Calculated properties

When Cs2SrPbF6 (space group Fm-3m, no. 225) is calculated with DFT (PBE), the cell volume per atom is 23 Å3/atom.